DFT results

Crystal; Symmetry; System; Method; Remark; Result
PdSeS; Pca2_1; -; DFT-PBEsol; -; "lattice parameter a 5.719 Å; b-axis lattice constant 5.633 Å; cell parameter along the c axis 7.337 Å"
YScInN3; Imm2; Al substituting for In, 1 in 5; DFT (LDA); doubtful: it includes the strain energy of another functional's geometry; substitutional energy -2.1 eV
Bi2SSeTe; R3m; sheet, 1 layer; PBE+D3(BJ); doubtful; ionization potential 5.9 eV
(010) marcasite-type iron diselenide surface; Pnnm; 8.7 Å thick film; HSEsol; doubtful; ionization potential 5.6 eV
In5GaTe3Se3; -; two-dimensional crystal; HSE06@PBE; doubtful; ionization potential 6.0 eV
Cd4SSeTe2; Pm; Sb-for-S substitution (Sb_{S}), sublattice concentration 1/4; DFT-PBEsol; doubtful; "total magnetization of the cell 0.237 μB; largest atomic spin magnetic moment 0.036 μB"
Sn3S5Se; R3; sheet, 1 layer; PBE+D3(BJ); -; formation energy per atom -0.4 eV atom⁻¹
Mg3Cd3S3Te2Se; P31m; -; DFT-PBE; -; mean atomic volume 29 Å³ per atom
Zn3CdS2SeTe; Cm; -; Stillinger-Weber (force field); -; "Hill shear modulus 33.92 GPa; VRH Young's modulus 88.53 GPa; highest Gamma-point phonon wavenumber of the calculated cell 422.2 cm^-1; enthalpy of mixing ΔH_mix from the Pm end members Cd4S2SeTe and Zn4S2SeTe 11.74 meV per atom; Poisson's ratio ν_H in the Hill approximation 0.305; polycrystalline longitudinal elastic wave velocity v_l 4.906 km/s"
Ge4H; -; two-dimensional crystal, F substitution at the outermost H sites; MS2; -; conduction band minimum below the vacuum level 6.8 eV
PtAuSn8; C222; (010) surface, 17.6 Å film; DFT-PBE; -; WF 4.0 eV
Si3H; -; two-dimensional crystal; DFT-HSE06; -; conduction band minimum below the vacuum level 3.5 eV